Simulation summary

Crystal & Space group & Theory & Remark & Formation energy per atom [eV atom⁻¹] \\
\hline
monoclinic Ge$_{3}$Ir$_{7}$NiSn & Cm & HSE06 & doubtful: it includes the strain energy of another functional's geometry & -0.2 \\
Pb2Sn2SeTe3 & R3m & PBEsol & - & -0.4 \\
tetragonal PRh$_{3}$Y & I4mm & PET-OMAD-S (machine-learned potential) & - & -0.9 \\
CaCuIn & P-62m & r2SCAN+SOC & doubtful: it includes the strain energy of another functional's geometry & -0.3 \\
monoclinic GeHg$_{2}$SnSr$_{3}$ & C2/c & LDA & doubtful: it includes the strain energy of another functional's geometry & -0.6 \\
orthorhombic GeMnNi & Pnma & PBEsol & - & -0.3 \\
cubic BaSr & Fd-3m & r2SCAN+SOC & - & 0.0 \\
TaCr5 & Cmmm & PBEsol & - & 0.1 \\
monoclinic Mg$_{6}$Se$_{5}$Te & C2/m & LAK & - & -1.2 \\
Ni3AuZn2 & P4/mmm & rMS-RPBEl & doubtful: it includes the strain energy of another functional's geometry & -0.1 \\
rhombohedral Al$_{9}$Ni$_{4}$Pt$_{2}$ & R3 & PBEsol & - & -0.7 \\
Zr8N2O3 & C2/m & HSE06 & doubtful: it includes the strain energy of another functional's geometry & -1.9 \\
Sr2ScBiO6 & R-3 & r²SCAN & - & -2.7 \\
rhombohedral AlInTe$_{3}$ & R3m & vdW-DF3-opt1 & - & -0.3 \\
trigonal Ag$_{2}$HfS$_{6}$Ti$_{2}$ & P-31m & TM & doubtful: it includes the strain energy of another functional's geometry & -1.1 \\
monoclinic Mg$_{3}$MoN$_{4}$ & C2/m & HSE06 & - & -0.8 \\
hexagonal C$_{2}$GaGeSc$_{4}$ & P-6m2 & HSE06 & doubtful: it includes the strain energy of another functional's geometry & -0.7 \\
triclinic I$_{4}$O$_{3}$SZr$_{2}$ & P1 & r2SCAN+D3(BJ) & - & -1.6 \\
cubic Cu$_{2}$GaMn & Fm-3m & SevenNet-0 (machine-learned potential) & - & 0.0 \\
tetragonal HfMn$_{4}$Ti$_{6}$Zr & I4/mmm & r²SCAN & - & 0.0 \\
YLuCu4O8 & I-4 & SevenNet-l3i5 (machine-learned potential) & - & -1.7 \\
tetragonal AgSn & I4/m & HSE06 & doubtful: it includes the strain energy of another functional's geometry & 0.1 \\
CaHgSn & P63mc & r²SCAN & - & -0.6 \\
In4P2AsSb & P3m1 & PET-OMat-S+D3(BJ) (machine-learned potential) & - & -0.1 \\
cubic FeGaRhZr & F-43m & MACE-MPA-0 (machine-learned potential) & - & -0.5 \\
triclinic Mg$_{4}$O$_{12}$Ti$_{3}$Zr & P-1 & MACE-MPA-0 (machine-learned potential) & - & -3.0 \\
tetragonal BCo$_{2}$ScSi & I4mm & vdW-DF2 & doubtful: it includes the strain energy of another functional's geometry & -0.5 \\
orthorhombic In$_{4}$LaPd & Cmcm & r²SCAN & - & -0.6 \\
tetragonal OPb$_{2}$Sb$_{2}$Sr$_{2}$ & I4mm & LAK & doubtful: it includes the strain energy of another functional's geometry & -1.1 \\
rhombohedral Au$_{3}$TiZn$_{3}$ & R-3 & PBEsol & - & -0.2 \\
Sr4NbSb3O14 & Cm & SOGGA11 & doubtful: it includes the strain energy of another functional's geometry & -1.9 \\
orthorhombic Sc$_{6}$SeTe & Amm2 & TM & - & -0.8 \\